{"compound": "Ir3 La2 Rh1 Sn4", "space_group": "P4̄m2, #115", "system": "119Sn Mössbauer spectrum", "method": "DFT-r2SCAN", "average isomer shift relative to CaSnO₃ or SnO₂ [mm/s]": 1.56}
{"compound": "Au1 S1 Se2 Sn4", "space_group": "P2/m, #10", "system": "119Sn Mössbauer spectrum", "method": "r2SCAN+rVV10", "average isomer shift relative to CaSnO₃ or SnO₂ [mm/s]": 3.12}
{"compound": "As12 Sn3 Sr14", "space_group": "R3, #146", "system": "119Sn Mössbauer spectrum", "method": "r2SCAN+rVV10", "average isomer shift relative to CaSnO₃ or SnO₂ [mm/s]": 2.08}
{"compound": "Mg2GaSn3", "space_group": "P4/mmm", "system": "119Sn Mössbauer spectrum", "method": "DFT-r2SCAN", "average isomer shift relative to CaSnO₃ or SnO₂ [mm/s]": 2.59}
{"compound": "Au1 Ba2 Pt4 Sn3", "space_group": "P4̄m2, #115", "system": "119Sn Mössbauer spectrum", "method": "DFT-r2SCAN", "average isomer shift relative to CaSnO₃ or SnO₂ [mm/s]": 1.82}
{"compound": "Ca1 Sn4 Sr2 Zn3", "space_group": "P4̄m2, #115", "system": "119Sn Mössbauer spectrum", "method": "DFT-r2SCAN", "average isomer shift relative to CaSnO₃ or SnO₂ [mm/s]": 2.09}
{"compound": "Bi1 Sn3", "space_group": "Fm3̄m, #225", "system": "119Sn Mössbauer spectrum", "method": "r2SCAN+rVV10", "average isomer shift relative to CaSnO₃ or SnO₂ [mm/s]": 2.89}
{"compound": "Ba2GaSn3", "space_group": "Pmm2", "system": "119Sn Mössbauer spectrum", "method": "DFT-r2SCAN", "average isomer shift relative to CaSnO₃ or SnO₂ [mm/s]": 2.12}
{"compound": "Li4Cr3Sn5O16", "space_group": "Cm", "system": "119Sn Mössbauer spectrum", "method": "DFT-r2SCAN", "average isomer shift relative to CaSnO₃ or SnO₂ [mm/s]": 0.53}
{"compound": "Ni1 Sn3 V12", "space_group": "Pmmm, #47", "system": "119Sn Mössbauer spectrum", "method": "DFT-r2SCAN", "average isomer shift relative to CaSnO₃ or SnO₂ [mm/s]": 1.47}
{"compound": "Ni2 Sn3 Sr3", "space_group": "C2/m, #12", "system": "119Sn Mössbauer spectrum", "method": "DFT-r2SCAN", "average isomer shift relative to CaSnO₃ or SnO₂ [mm/s]": 2.04}
{"compound": "Ca2 Sn3 Sr1 Te6", "space_group": "C2/m, #12", "system": "119Sn Mössbauer spectrum", "method": "r2SCAN+rVV10", "average isomer shift relative to CaSnO₃ or SnO₂ [mm/s]": 3.81}
{"compound": "CdSn2O2BrCl", "space_group": "Cm", "system": "119Sn Mössbauer spectrum", "method": "r2SCAN+rVV10", "average isomer shift relative to CaSnO₃ or SnO₂ [mm/s]": 3.31}
{"compound": "Au7 Ca3 Sn4", "space_group": "Imm2, #44", "system": "119Sn Mössbauer spectrum", "method": "DFT-r2SCAN", "average isomer shift relative to CaSnO₃ or SnO₂ [mm/s]": 1.90}
{"compound": "Cu4 Sn4 Tm3", "space_group": "C2/m, #12", "system": "119Sn Mössbauer spectrum", "method": "DFT-r2SCAN", "average isomer shift relative to CaSnO₃ or SnO₂ [mm/s]": 1.67}
{"compound": "Sc6Ni2Sn", "space_group": "Immm", "system": "119Sn Mössbauer spectrum", "method": "DFT-r2SCAN", "average isomer shift relative to CaSnO₃ or SnO₂ [mm/s]": 1.73}
{"compound": "O10 Sn3 Ti2", "space_group": "Cmm2, #35", "system": "119Sn Mössbauer spectrum", "method": "DFT-r2SCAN", "average isomer shift relative to CaSnO₃ or SnO₂ [mm/s]": 0.06}
{"compound": "Al1 Sn3 Sr1", "space_group": "C2/m, #12", "system": "119Sn Mössbauer spectrum", "method": "DFT-r2SCAN", "average isomer shift relative to CaSnO₃ or SnO₂ [mm/s]": 2.37}
{"compound": "Bi1 Se7 Sn4", "space_group": "Cm, #8", "system": "119Sn Mössbauer spectrum", "method": "r2SCAN+rVV10", "average isomer shift relative to CaSnO₃ or SnO₂ [mm/s]": 2.80}
{"compound": "Rh4 Sn3 Sr2 Y1", "space_group": "P4̄m2, #115", "system": "119Sn Mössbauer spectrum", "method": "DFT-r2SCAN", "average isomer shift relative to CaSnO₃ or SnO₂ [mm/s]": 1.71}
{"compound": "Bi2 Sn3", "space_group": "Immm, #71", "system": "119Sn Mössbauer spectrum", "method": "r2SCAN+rVV10", "average isomer shift relative to CaSnO₃ or SnO₂ [mm/s]": 2.76}
{"compound": "Na1 O12 P3 Sn4", "space_group": "R3c, #161", "system": "119Sn Mössbauer spectrum", "method": "DFT-r2SCAN", "average isomer shift relative to CaSnO₃ or SnO₂ [mm/s]": 3.02}
{"compound": "Ba1 Sn4", "space_group": "Cmcm, #63", "system": "119Sn Mössbauer spectrum", "method": "DFT-r2SCAN", "average isomer shift relative to CaSnO₃ or SnO₂ [mm/s]": 2.53}
{"compound": "Y6Fe2Sn", "space_group": "Immm", "system": "119Sn Mössbauer spectrum", "method": "DFT-r2SCAN", "average isomer shift relative to CaSnO₃ or SnO₂ [mm/s]": 1.77}